Simulation summary

According to r2SCAN, Gd2Si2O7 (gadolinium disilicate) (space group C2/m) has a formation enthalpy of -3.44 eV per atom. At the r2SCAN level, B6O (space group R-3m) shows a formation enthalpy of -0.75 eV per atom. At the r2SCAN level, K2NbO6Ta (space group Pm) shows a formation enthalpy of -2.85 eV per atom. According to r2SCAN, Er2PbPt2Sm3 (space group I-42m) has a formation enthalpy of -0.95 eV per atom. According to r2SCAN+rVV10, InAlSi2Se4S2 (space group C2) has a formation enthalpy of -0.71 eV per atom. At the r2SCAN level, olivine-type CaGaO4Y (space group Pnma) shows a formation enthalpy of -3.10 eV per atom. According to r2SCAN, Ca3Hf5C5O3 (space group P4/mmm) has a formation enthalpy of -1.81 eV per atom. At the HSE06 level, AgAl2PS6 (space group Fdd2) shows a formation enthalpy of -0.73 eV per atom. According to r2SCAN+D4, Cu2S4Ta (space group I-42m) has a formation enthalpy of -0.64 eV per atom. According to r2SCAN, CaGe2Li4Mg2N6 (space group P-1) has a formation enthalpy of -0.71 eV per atom. According to r2SCAN, Au2InSc2Sn (space group P-4m2) has a formation enthalpy of -0.78 eV per atom. According to r2SCAN, Cl2La2O7Ta2 (space group C2/m) has a formation enthalpy of -3.31 eV per atom. At the HSE06 level, CaFLuO4Ti (space group Pnma) shows a formation enthalpy of -3.53 eV per atom. According to PBEsol, C2HfSnTh2 (space group P63/mmc) has a formation enthalpy of -0.55 eV per atom. According to r2SCAN+rVV10, Ba2O7Ra2 (space group Pmma) has a formation enthalpy of -2.21 eV per atom. According to r2SCAN, FeGa2Ni9 (space group P-3m1) has a formation enthalpy of -0.22 eV per atom. At the r2SCAN level, Al3Cu2PdRhZn (space group P4/nmm) shows a formation enthalpy of -0.59 eV per atom. At the r2SCAN level, Co8Ga7Ge5 (space group P3m1) shows a formation enthalpy of -0.13 eV per atom. According to r2SCAN+rVV10, Cl6Na3Sc (space group C2/m) (nonmagnetic calculation) has a formation enthalpy of -2.27 eV per atom. According to r2SCAN, In3Pt2 (space group P-3m1) has a formation enthalpy of -0.57 eV per atom. At the r2SCAN+U+rVV10 level, CuO4Tc (space group P-43m) shows a formation enthalpy of -1.30 eV per atom. According to r2SCAN, H2K7La5O10 (space group R-3m) has a formation enthalpy of -2.43 eV per atom. According to r2SCAN, KN2Ta (space group Cmce) has a formation enthalpy of -0.98 eV per atom. At the r2SCAN level, Ba9BiO24V5 (space group Cm) shows a formation enthalpy of -2.93 eV per atom. According to HSE06, As5GaIn4 (space group C2) has a formation enthalpy of -0.36 eV per atom. According to r2SCAN+rVV10, Sr2GdTaO6 (strontium gadolinium tantalate) (space group P21/c) has a formation enthalpy of -3.49 eV per atom. At the r2SCAN+U+rVV10 level, CuVMoO6 (space group C2/m) shows a formation enthalpy of -1.83 eV per atom. According to r2SCAN, Ir15Ga16 (space group Fm-3m) has a formation enthalpy of -0.45 eV per atom. At the r2SCAN+rVV10 level, H3Rb8S (space group R-3m) shows a formation enthalpy of -0.38 eV per atom. At the r2SCAN level, Cu3TaTe4 (copper tantalum telluride) (space group P-43m) shows a formation enthalpy of -0.33 eV per atom. At the OFR2 level, AlGe3Pt4 (space group Pmn21) shows a formation enthalpy of -0.61 eV per atom. At the HSE06 level, BeSiO3 (space group Ibam) shows a formation enthalpy of -2.88 eV per atom.